wurtzite Al0.67Sc0.33N with Ca on 8.33% of the cation sites and Ti on 8.33% of the cation sites, stress-free, one quasi-random Al24Sc16Ti4Ca4N48 cell by HSE06 => static dielectric tensor component ε11 = ε22 at constant strain (3 ∥ c) 10.22, static dielectric tensor component ε33 at fixed strain 14.92
wurtzite-structure ZnS with 50% of its cation sites occupied by Cd, 0 GPa, Zn24Cd24S48 quasirandom supercell, single configuration by PBEsol (remark: not checked against measurements) => static dielectric tensor component ε11 = ε22 at constant strain (3 ∥ c) 9.21, static dielectric tensor component ε33 at fixed strain 9.78, high-frequency dielectric constant perpendicular to the c axis 6.14, electronic dielectric constant along [0001] 6.26